DFT results

Task: estimate the RPBE-D3(0) on r2SCAN+rVV10 geometries result for one Ar atom on free-standing monolayer 1H-WSe2 with one Se vacancy in the upper face (remark: r2SCAN+rVV10 missed its lab check on the few such cases measured; bonds of the sheet break open; new bonds form within the sheet; partly strain, at r2SCAN+rVV10's lattice constant).
Answer: permeation transition-state energy relative to the gas phase 9.28 eV and diffusion barrier through the layer from the upper-side physisorption well 9.38 eV